Calculated properties

HSE predicts that RbAl3Sb2Te2 [I-4m2] has a computed least direct gap of 1.84 eV and a computed band gap with spin-orbit coupling of 1.64 eV.